Computed values

initially bare bixbyite Y2O3(111), after replacing 0.5 O per nm² by 2 Br each, 1.94 nm² cell by HSE06//r2SCAN+rVV10 -> vacuum-referenced VBM of the slab's upper half -6.87 eV, lowest unoccupied eigenvalue of the upper half of the slab, aligned to the vacuum level -2.08 eV
diamond(100)-(2×1), with one H on each dimer atom, 1.01 nm² cell by HSE06//r2SCAN+rVV10 -> vacuum-referenced VBM of the slab's upper half -4.87 eV, lowest unoccupied eigenvalue of the upper half of the slab, aligned to the vacuum level -0.55 eV